| compound | case | theory | remark | result |
|---|---|---|---|---|
| amorphous SiOCN with 11% H (modelled as Si40O40N18C10H14) | reaction Si-C + HBr → Si-Br + H-C of one molecule with one Si-C bond, at one 1.88 Å bond picked as typical, with the attacked Si bonded to 2 O, 1 N and 1 C, and the leaving C to 2 H and 2 Si at angles of 106°, 106° and 129° to the bond, at the transition state | r2SCAN+rVV10 | the glass is a bond-switching model | Si–C distance for the scissile bond (attacked to departing atom) 2.16 angstrom; internuclear distance r between the attacked silicon and the bromine of the attacking molecule 3.12 angstrom; separation of the migrating hydrogen from the molecule-derived bromine 1.93 angstrom; distance between the leaving C and the transferred H 1.23 angstrom |
| a-SiCN:H with 21 at.% H (modeled as Si46N32C26H28) | reaction Si-C + H2 → Si-H + H-C of one molecule with one Si-C bond, at one 1.91 Å bond picked as typical, with the attacked Si bonded to 2 N and 2 C, and the leaving C to 1 H and 3 Si at angles of 97°, 112° and 127° to the bond, in the product | r2SCAN+rVV10 | the glass is a bond-switching model | Si–C distance for the scissile bond (attacked to departing atom) 2.96 angstrom; d(Si–H) between the attacked atom and the attacking atom from the molecule 1.47 angstrom; distance between the molecule's attacking and transferred hydrogen atoms 1.96 angstrom; distance between the leaving C and the transferred H 1.08 angstrom |
| porous organosilicate glass (SiCOH) with two methyl groups to three Si (modelled as Si27C18O45H54) | reaction Si-CH3 + H2S → Si-SH + CH4 of one molecule with one Si-CH3 bond, at one 1.84 Å bond picked for a low transition state, with the attacked Si bonded to 3 O and 1 C, and the leaving C to 3 H and 1 Si at angles of 111°, 111° and 111° to the bond, with the molecule beside it, before it reacts | r2SCAN+rVV10 | the glass is a bond-switching model | Si–C distance for the scissile bond (attacked to departing atom) 1.84 angstrom; internuclear distance r between the attacked silicon and the sulfur of the attacking molecule 4.16 angstrom; separation of the migrating hydrogen from the molecule-derived sulfur 1.34 angstrom; distance between the leaving C and the transferred H 5.64 angstrom |
| hydrogenated amorphous silicon carbide (SiC:H) with 42% H (modelled as Si40C44H60) | reaction Si-C + HBr → Si-Br + H-C of one molecule with one Si-C bond, at one 1.88 Å bond picked for a low transition state, with the attacked Si bonded to 3 C and 1 Si, and the leaving C to 2 H and 2 Si at angles of 111°, 111° and 112° to the bond, with the molecule beside it, before it reacts | r2SCAN+rVV10 | the glass is a bond-switching model | Si–C distance for the scissile bond (attacked to departing atom) 1.88 angstrom; internuclear distance r between the attacked silicon and the bromine of the attacking molecule 4.08 angstrom; separation of the migrating hydrogen from the molecule-derived bromine 1.47 angstrom; distance between the leaving C and the transferred H 3.53 angstrom |